Computed values

Compound & Symmetry & Case & Theory & Remark & ⁹¹Zr dipolar hyperfine term T (A∥ = a_iso + 2T) [MHz] \\
\hline
hafnium zirconate & #7 & Sc-La pair (Sc_Hf–La_Hf), polar orthorhombic phase, Hf and Zr in alternate (001) planes, charge -1, spin 1/2, about C1 symmetry, nucleus: Zr with 7 O at 2.02 to 2.29 Å, 2.09 Å from the atom with the most spin & PBEsol on HSE06 geometries & this charge is never the stable one; the isotropic part lacks core polarization & 0.50 \\
monoclinic zirconium(IV) oxide & - & Sc-N pair (Sc_Zr–N_O), charge +1, spin 1/2, on the O site with 3 Zr at a mean 2.09 Å, about C1 symmetry, nucleus: Zr with 7 O at 2.04 to 2.29 Å, 3.11 Å from the atom with the most spin & HSE06 & the isotropic part lacks core polarization & -2.84 \\
hexagonal lanthanum sesquioxide & #164 & Zr-N pair (Zr_La–N_O), charge +1, spin 1/2, on the O site with 6 La at a mean 2.73 Å, about C1 symmetry, nucleus: Zr with 5 O at 2.05 to 2.22 Å and 1 N at 2.34 Å, part of the defect, 2.34 Å from the atom with the most spin & DD-PBE0 on HSE06 geometries & this charge is never the stable one; the isotropic part lacks core polarization & -0.55 \\
cubic Y2O3 & Ia-3 & Zr on Y's site next to Zr on Y's site, charge -1, spin 1/2, on the Y site with 6 O at a mean 2.28 Å and the Y site with 6 O at a mean 2.28 Å, about C1 symmetry, nucleus: Zr with 6 O at 2.16 to 2.26 Å, part of the defect and with the most spin & DD-PBE0 on HSE06 geometries & hardly checked against measurements for such a metal; the orbital term is left out, and may be large; the isotropic part lacks core polarization & -10.5 \\
hafnium(IV) oxide & #29 & Zr-Ta pair (Zr_Hf–Ta_Hf), charge -1, spin 1, about C1 symmetry, nucleus: Zr with 7 O at 2.06 to 2.32 Å, part of the defect, 3.34 Å from the atom with the most spin & PBEsol on HSE06 geometries & hardly checked against measurements for such a metal; the electron may be partly the host's own; the isotropic part lacks core polarization & -1.11 \\
α-quartz silicon(IV) oxide & #154 & Zr-Ge pair (Zr_Si–Ge_Si), charge -1, spin 1/2, about C1 symmetry, nucleus: Zr with 5 O at 1.92 to 2.57 Å, part of the defect, 3.15 Å from the atom with the most spin & PBEsol on HSE06 geometries & a lower, rearranged state exists; the isotropic part lacks core polarization & -0.37 \\
zircon (ZrSiO4) & - & vacancy-F pair (V_O–F_O), charge 0, spin 1/2, about Cs symmetry, nucleus: Zr with 6 O at 2.11 to 2.27 Å and 1 F at 2.28 Å, 3.07 Å from the atom with the most spin & DD-PBE0 on HSE06 geometries & hardly checked against measurements for such a metal; this charge is never the stable one; the orbital term is left out, and may be large; the isotropic part lacks core polarization & -11.9 \\
periclase (magnesium monoxide) & - & Zr substituting for Mg, charge 0, spin 1, about D4h symmetry, nucleus: Zr with 6 O at 2.21 to 2.28 Å, part of the defect and with the most spin & HSE06 & hardly checked against measurements for such a metal; the orbital term is left out, and may be large; the isotropic part lacks core polarization & -10.4 \\
wurtzite aluminium nitride & #186 & Zr-Ga pair (Zr_Al–Ga_Al), charge 0, spin 1/2, about Cs symmetry, nucleus: Zr with 5 N at 2.06 to 2.72 Å, part of the defect and with the most spin & PBEsol on HSE06 geometries & hardly checked against measurements for such a metal; the orbital term is left out, and may be large; the isotropic part lacks core polarization & 16.9 \\